First-principles data

Calculations on a film of antifluorite dirhodium phosphide (111) on cubic potassium hexachloroplatinate (111) with r²SCAN+rVV10 with HSE06 band edges (remark: this method failed a lab check: a barrier's change between two metals on one substrate) yield a Schottky barrier to the conduction band of 0.40 eV and a Schottky barrier to the valence band of 2.52 eV.

Calculations on a film of orthorhombic cobalt digermanide (110) on β-Zr$_2$N$_2$S (0001) with r²SCAN+rVV10 with HSE06 band edges (remark: this method failed a lab check: a barrier's change between two metals on one substrate) yield a Schottky barrier to the conduction band of 0.06 eV and a Schottky barrier to the valence band of 1.38 eV.

Calculations on the Be$_2$Fe/zinc oxide (0001) interface with r²SCAN with HSE06 band edges (remark: this method failed its lab check) yield a Schottky barrier to the conduction band of -0.91 eV and a Schottky barrier to the valence band of 3.41 eV.

With r²SCAN with HSE06 band edges, we obtain for the trinickel silicide/silicon (111) interface, with segregated Ti (remark: this method failed its lab check) a Schottky barrier to the conduction band of 0.54 eV and a Schottky barrier to the valence band of 0.58 eV.

Calculations on a film of hexagonal lanthanum (0001) on tetragonal magnesium silicon arsenide (110) with r²SCAN+rVV10 with HSE06 band edges (remark: this method failed a lab check: a barrier's change between two metals on one substrate) yield a Schottky barrier to the conduction band of 0.58 eV and a Schottky barrier to the valence band of 1.17 eV.

With r²SCAN with HSE06 band edges, we obtain for the iridium/cadmium telluride (001) interface (remark: this method failed a lab check: a barrier's change between two contacts on one III–V crystal; this method failed a lab check: a barrier's change between two nitrides or other such compounds on Si or Ge) a Schottky barrier to the conduction band of 0.58 eV and a Schottky barrier to the valence band of 0.66 eV.

With r2SCAN meta-GGA, we obtain for Ni in place of Ti at the interface of TiSi(101) on Si(001) (1.69×10¹⁴ per cm²) (remark: another sort of site lies lower; a lone dopant may differ; an idealized interface; this method failed its lab check) an electron SBH of 0.54 eV and a valence-band Schottky barrier of 0.24 eV.

With r²SCAN+rVV10 with HSE06 band edges, we obtain for P6/mmm TaB2(0001) on P63/mmc MoS2(0001) (remark: this method failed a lab check: a barrier's change between two metals on one substrate) a Schottky barrier to the conduction band of 0.76 eV and a Schottky barrier to the valence band of 0.68 eV.